Calculated properties

Q: What does Stillinger-Weber (force field) give for Cd4HgSSeTe3 (Cm, no. 8)?
A: The isotropic shear modulus μ (Hill approximation) is 23.11 GPa, the modulus of elasticity (Hill average) is 59.67 GPa, the ω_max(Γ) of the simulation cell is 343.9 cm^-1, the formation energy referenced to the Cm phases of Cd5SSeTe3 and Hg5SSeTe3 is -11.38 meV/atom, the ν (Hill average) is 0.291 and the longitudinal wave velocity of the polycrystalline aggregate is 3.556 km/s.

Task: estimate the PET-OMat-S (machine-learned potential) result for Ga2B4As3Sb3 (P3m1, no. 156).
Answer: isotropic shear modulus μ (Hill approximation) 58.82 GPa, modulus of elasticity (Hill average) 143.0 GPa, single-crystal elastic constant C11 166.9 GPa, single-crystal elastic constant C12 40.90 GPa, single-crystal elastic constant C13 36.67 GPa and single-crystal elastic constant C33 194.5 GPa

Task: estimate the PET-MAD-S 1.6+D3(BJ) (machine-learned potential) result for KLi3TiS4 (P-43m).
Answer: isotropic shear modulus μ (Hill approximation) 6.72 GPa, modulus of elasticity (Hill average) 18.62 GPa, single-crystal elastic constant C11 46.13 GPa, single-crystal elastic constant C12 17.28 GPa, single-crystal elastic constant C44 3.80 GPa and ν (Hill average) 0.385

Q: What does DFT (LDA) give for BaZrF6 (Fm-3m)?
A: The isotropic shear modulus μ (Hill approximation) is 16.18 GPa, the modulus of elasticity (Hill average) is 43.93 GPa, the single-crystal elastic constant C11 is 135.4 GPa, the single-crystal elastic constant C12 is 9.64 GPa and the single-crystal elastic constant C44 is 3.25 GPa.

Q: What does DFT-PBEsol give for Mg3CdSSeTe2 (Cm, no. 8)?
A: The isotropic shear modulus μ (Hill approximation) is 13.83 GPa, the modulus of elasticity (Hill average) is 37.57 GPa, the ν (Hill average) is 0.358, the longitudinal wave velocity of the polycrystalline aggregate is 3.969 km/s and the transverse wave speed cT in a polycrystalline solid is 1.868 km/s.

Q: What does MACE-MPA-0 (machine-learned potential) give for Cu2Hg2In2TeS5 (P1, no. 1)?
A: The isotropic shear modulus μ (Hill approximation) is 17.61 GPa, the modulus of elasticity (Hill average) is 47.36 GPa, the ω_max(Γ) of the simulation cell is 292.8 cm^-1, the formation energy referenced to the Cm phases of CuHgInTe3 and CuHgInS3 is 16.35 meV/atom, the ν (Hill average) is 0.345 and the longitudinal wave velocity of the polycrystalline aggregate is 3.590 km/s.

Task: estimate the SevenNet-l3i5+D3(BJ) (machine-learned potential) result for MgAu2F8 (C2/m, no. 12) (remark: doubtful: the cell is unstable against strain in DFT).
Answer: isotropic shear modulus μ (Hill approximation) 9.94 GPa, modulus of elasticity (Hill average) 27.00 GPa and ν (Hill average) 0.359

Q: What does PET-OMat-S (machine-learned potential) give for Hf2Zr3Cu (P4/mmm, no. 123)?
A: The isotropic shear modulus μ (Hill approximation) is 41.12 GPa, the modulus of elasticity (Hill average) is 107.7 GPa, the single-crystal elastic constant C11 is 153.6 GPa, the single-crystal elastic constant C12 is 55.81 GPa, the single-crystal elastic constant C13 is 76.01 GPa and the single-crystal elastic constant C33 is 123.4 GPa.